Calculated properties

hydroxylated (101) face of α-cristobalite SiO₂ with 4.9 OH nm⁻² present as single silanols, band of the antisymmetric Mo-Cl stretch of Cl bonded to Mo (one mode per cell) at the reacting site after the step O-MoCl4* + AlEt3 → O-MoEtCl3* + AlEt2Cl (earlier: MoCl5 binds at O-H and loses Cl as HCl), in-plane cell area of 1.6 nm²
functional: rev-vdW-DF2
remark: the product may have lower forms
mean length of the stretching bonds: 2.297 Å